rhombohedral FeNiHfTiO6 (No. 146) was studied in PBE (remark: doubtful: it includes the strain energy of another functional's geometry), where its energy of mixing from FeNiTi2O6 and FeNiHf2O6 in the R3 structure equals 34.25 meV/atom.